Calculated properties

Formula	Symmetry	System	Method	Remark	Result	experiment
NiCuTe	F-43m	-	HISS+SOC	without LO-TO splitting	highest phonon wavenumber at q = 0 (without LO–TO splitting) 223 cm^-1	-
TlIn₂RbSe₄	P6̄m2, hexagonal	+2% biaxial strain in the (10-10) plane	TPSS	-	computed lowest direct band-gap energy E_dir 1.178 eV	-
pyrite-type MgO₂	-	+1.5% uniaxial strain along [001]	PBEsol	-	lowest optical phonon frequency at Γ (imaginary shown as negative) 213.6 cm^-1	-
CdPb₂I₆	P3̄1m, trigonal	-	rVV10	without LO-TO splitting	highest phonon wavenumber at q = 0 (without LO–TO splitting) 114 cm^-1	-
Pd2Au2Sn	I4/mmm	-	BEEF-vdW	-	density of states N(E) averaged over approximately EF ± 0.2 eV 0.387 states/eV per atom	-
Au₄Zr	I4/m, tetragonal	on the lattice of TiAu4	PET-OMat-S (machine-learned potential)	without LO-TO splitting	highest phonon wavenumber at q = 0 (without LO–TO splitting) 184 cm^-1	-
Sn3Ge	Fm-3m	-	PBEsol	-	atomic volume 24.1 Å^3/atom	-
Na₂KAs	Fm3̄m, cubic	-	PBEsol+D3(BJ)	-	elastic stiffness coefficient c44 24.07 GPa; Poisson's ratio νH in the Hill approximation 0.198; longitudinal wave velocity of the polycrystalline aggregate 4.216 km s⁻¹; isotropic aggregate VS 2.588 km s⁻¹; Debye temperature ΘD from the average sound velocity 300.1 K	-
NiPSe₃	C2/m, monoclinic	+3.6% biaxial strain in the (001) plane	rVV10	not the ground state	density of states N(E) averaged over approximately EF ± 0.2 eV 0.499 states/eV per atom; electron spin polarization in an energy window around EF 18.96 %; highest spin moment of any atom 1.049 Bohr magnetons; E_strained − E_unstrained 22.12 meV per atom; half-trace of the in-plane stress tensor (compression negative) 4.237 GPa	-
CO₂	C2, monoclinic	-	r2SCAN	-	lowest optical phonon frequency at Γ (imaginary shown as negative) 150.6 cm^-1; mean high-frequency relative permittivity 2.690; long-wavelength index of refraction (isotropic average) 1.640	CO2 (solid, Pa-3): refractive index = 1.41 (at 589 nm)
AgSrSi₃	I4mm, tetragonal	-	PET-OMAD-S (machine-learned potential)	without LO-TO splitting	highest phonon wavenumber at q = 0 (without LO–TO splitting) 336 cm^-1	-
Zn₂CdMgTe₄	I4̄2m, tetragonal	-	PBEsol	-	computed band gap 1.24 eV	-
GaAuZr	P6₃/mmc, hexagonal	-	HSE06	-	computed band gap 0.00 eV	-
AgPtTi₂	P4/mmm, tetragonal	-	EAM (force field)	-	elastic stiffness coefficient c44 58.51 GPa; Poisson's ratio νH in the Hill approximation 0.384; longitudinal wave velocity of the polycrystalline aggregate 4.130 km s⁻¹; isotropic aggregate VS 1.793 km s⁻¹; Debye temperature ΘD from the average sound velocity 235.6 K	-
Al₆WMoTi₄	C2/m, monoclinic	-	r²SCAN+D3(BJ)-ATM	-	heat of formation -0.36 eV/atom	-
PtSr₄	P2/m, monoclinic	-	HISS	-	computed band gap 0.00 eV	-